DFT results

[revPBE] MgZn5S3Se3 (P3m1): hole mass (harmonic mean over directions) = 0.416 m_e
[BLYP] SnSi4C5 (No. 119) (remark: doubtful): hole mass (harmonic mean over directions) = 0.569 m_e
[PBE] W4Se3Te5 (No. 156), +1.6% biaxial strain in (0001), no Poisson relaxation: hole mass (harmonic mean over directions) = 1.200 m_e
[SCAN] B2Te5 (No. 87): hole mass (harmonic mean over directions) = 0.329 m_e
[PBEsol] YInGa2O6 (R32): hole mass (harmonic mean over directions) = 1.486 m_e
[PBEsol] CdZnSe2 (cadmium zinc selenide) (No. 156): hole mass (harmonic mean over directions) = 0.190 m_e
[LDA] Sc2MgO4 (scandium magnesium oxide) (No. 160): hole mass (harmonic mean over directions) = 1.003 m_e
[PBEsol] HfSiO4 (No. 65), under +1.5% shear between [010] and [100]: hole mass (harmonic mean over directions) = 1.667 m_e, energy relative to the unstrained cell = 0.492 meV/atom, shear stress = 1.032 GPa